| Compound | Symmetry | System | Functional | Remark | Result |
|---|---|---|---|---|---|
| PbMgS2 | P3m1 | - | HSE06@PBE | - | calculated band gap 1.8 eV |
| Sr3Bi2O4Te2 | R-3m | - | rVV10 | - | mean electron mass 0.48 electron masses |
| Re3Pt12Cu | P4/mmm | - | HSE06 | - | volume 15 Å³ per atom |
| NiS2 | P63mc | -1.2% uniaxial strain along [11-20] | HISS | - | density of states within about 0.2 eV of the Fermi level 0.159 states/eV per atom |
| Sr2CoSbO6 | I4/m | - | HSE06 | not the ground state; doubtful: the run may have ended in a false, metastable or unconverged electronic or spin state | net moment 0.0 μB per atom |
| Ba2MnZn2As2O2 | I4/mmm | spins alternating (001) planes | HSE06 | - | calculated band gap 0.0 eV |
| PdAu2 | C2/m | -2.4% uniaxial strain along [010] | MACE-MPA-0 (machine-learned potential) | - | energy relative to the unstrained cell 1.918 meV/atom; uniaxial stress, positive in tension -1.422 GPa |
| LiHg2GaTe4 | I-4 | - | r2SCAN | - | lowest optical phonon at the zone centre (negative if imaginary) 26.01 cm⁻¹ |
| CdGe2O2Cl2 | C2/m | - | r2SCAN+rVV10 | - | volume 19 Å³ per atom |
| In2Al5P5Sb2 | R3m | on the lattice of In2Al5P5As2 | HSE06 | - | calculated smallest direct gap 1.195 eV |
| Mg3CdSn2S6 | P4mm | - | TASK | - | calculated band gap 0.6 eV |
| Hf2PtNiSi2 | R3m | - | mBEEF | - | hole mass (harmonic mean over directions) 0.708 m_e |
| Lu3ZrAs4 | Cmmm | on the lattice of Y3ZrAs4 | PBEsol | - | calculated band gap 0.0 eV |
| RbCrS2O8 | P-3 | - | r2SCAN | doubtful | hole mass (harmonic mean over directions) 7.812 m_e |
| K4WO5 | I4 | +1% biaxial strain in the (110) plane | Hartree-Fock | doubtful: the cells may differ in a second way, such as a distortion that only some of them made, so their differences needn't come from the stated change | calculated smallest direct gap 12.06 eV |
| RuPd3Ge2Si2 | P4mm | +1.5% biaxial strain in the (001) plane | MS0 | - | calculated band gap 0.0 eV |